Calculated properties

Formula  System  Functional  Energy relative to the P63/m structure [meV/atom]
β-Si₃N₄  started as P63  non-SCC DFTB (tight binding)  0.00